Calculated properties

Mn2GeS4 in Fd-3m, #227, neutral germanium-on-manganese antisite (Ge_{Mn}), 28-atom cell, μi = μi(pure element) by r2SCAN meta-GGA -> formation energy 2.1 eV
CaPS3 in P21/c, Ge substituting for P, 1 in 8 by DFT (PBEsol) -> calculated maximum bandgap in the neighbourhood of the Fermi energy 2.515 eV, calculated energy gap between occupied and unoccupied states 0.049 eV
RbLi2YCl6 in R-3, #148, neutral lithium vacancy (V_{Li}), 40-atom supercell by DFT (PBEsol) -> cell spin magnetic moment 1 μB, max. atomic spin moment ms 0.085 μB
Sr3Pb5O8 in Cm by r2SCAN+rVV10 -> average bond length from Pb to its 4 closest atoms 2.397 Å, average bond length from Sr to its 4 closest atoms 2.566 Å